Computed values

| Formula | Space group | System | experimental value | Functional | Work function [eV] |
|---|---|---|---|---|---|
| Heusler Ni₂TiGa (111) | Fm3̄m | terminated by half a plane of Ni, with Ti beneath | - | r²SCAN | 3.93 |
| Sc₃ZrSn₂C₂ (0001) | P3m1 | Sn-terminated, with Zr beneath | - | r²SCAN | 5.12 |
| BaCaAg | P21/c | (010) surface, ending in Ag over Ba | - | r²SCAN | 2.54 |
| La2NiIrZn4 | Amm2 | (100) surface, ending in Zn over LaNi | - | r²SCAN | 3.96 |
| Zr₃RuO (010) | Cmcm | terminated by 2 O, with Zr beneath | - | r²SCAN | 3.19 |
| RhSbO₄ (101) | I4₁md | Sb-terminated, with O beneath | - | r²SCAN | 4.50 |
| NiSi₂ (nickel disilicide) | Cmce | (001) slab, Si-terminated, with 2 Ni beneath | NiSi2 (Fm-3m): work function = 5.03 eV | r²SCAN | 4.86 |
| Sc₇Te (001) | Cmcm | ScTe-terminated, with Sc beneath | - | r²SCAN | 3.24 |
| NbSi (010) | Cmcm | Si-terminated, with Nb beneath | - | r²SCAN | 4.56 |
| CaFe₂Si₂ (101) | I4/mmm | Ca-terminated, with Fe beneath | - | r²SCAN | 2.31 |
| BiInO2 | P63/mmc | (0001) surface, ending in Bi over O | - | r²SCAN | 3.45 |
| RhSn2 | I4/mcm | (110) surface, ending in half a plane of Sn over Sn | - | r²SCAN | 4.40 |
| Sc6Zr2O | C2/m | (001) surface, ending in 2 Sc over O | - | r²SCAN | 3.64 |
| B20 FeGe | P213 | (111) surface, ending in Fe over Ge | - | r²SCAN | 4.31 |
| BaAu₂ (0001) | P6/mmm | terminated by half a plane of Au, with Ba beneath | - | r²SCAN | 4.14 |
| LaRhSi (100) | P2₁3 | Rh-terminated, with La beneath | - | r²SCAN | 3.24 |